DFT results

When an intermediate of the gas-phase ligand exchange Cu(dmap)2 + SiH2Cl2 → CuH(dmap) + SiHCl2OCH(CH2N(CH3)2)(CH3) (doublet, with both the old and the new bonds; dmap: 1-dimethylamino-2-propoxide) is calculated with ωB97X-D3(BJ), the Si-O bond distance (bond that forms during the reaction) is 1.74 Å and the Mayer bond order of the new Si–O bond made by the reaction is 1.48.